1. Cs2I6Te in Fm-3m: optB86b-vdW density 4.83 g/cm3, energy above the lowest-energy combination of other phases -81 meV/atom [observed: density 4.83 g/cm³ (K2PtCl6 type, calculated from X-ray cell, X-ray powder diffraction)]
2. CoRb2S3 in C2/m: DFT-r2SCAN density 3.06 g/cm3, energy above the lowest-energy combination of other phases 62 meV/atom, cohesive energy per atom 3.38 eV/atom
3. BaCuSe2 in P4/nmm: DFT-r2SCAN density 5.61 g/cm3, energy above the lowest-energy combination of other phases 199 meV/atom, cohesive energy per atom 3.85 eV/atom, density of states at the Fermi energy 0.65 per eV per atom
4. Na3MnCl6 in P21/c: r²SCAN+U density 2.45 g/cm3, energy above the lowest-energy combination of other phases 18 meV/atom
5. AuMn2NiSb2 in I-42d: DFT-r2SCAN density 8.65 g/cm3, energy above the lowest-energy combination of other phases 7 meV/atom, cohesive energy per atom 3.57 eV/atom, density of states at the Fermi energy 0.19 per eV per atom
6. I2ORb4 in I4/mmm: DFT-PBE density 3.45 g/cm3, energy above the lowest-energy combination of other phases -3 meV/atom, cohesive energy per atom 2.56 eV/atom
7. Au2F7K in C2/c: DFT-r2SCAN density 5.57 g/cm3, energy above the lowest-energy combination of other phases 56 meV/atom, cohesive energy per atom 2.97 eV/atom
8. Na2NbO6Ta in R3: DFT-r2SCAN density 5.81 g/cm3, energy above the lowest-energy combination of other phases 4 meV/atom, cohesive energy per atom 6.17 eV/atom
9. Cl5I3Si3 in P1: rev-vdW-DF2 density 2.83 g/cm3, energy above the lowest-energy combination of other phases 190 meV/atom
10. Fe2CoAl in F-43m: DFT-r2SCAN density 7.04 g/cm3, energy above the lowest-energy combination of other phases 68 meV/atom, cohesive energy per atom 4.63 eV/atom, density of states at the Fermi energy 0.80 per eV per atom
11. FeO3Sc in Pm-3m: r²SCAN+U density 4.53 g/cm3, energy above the lowest-energy combination of other phases 739 meV/atom
12. F2I2Ru in Cmmm: DFT-r2SCAN density 5.22 g/cm3, energy above the lowest-energy combination of other phases -39 meV/atom, cohesive energy per atom 3.18 eV/atom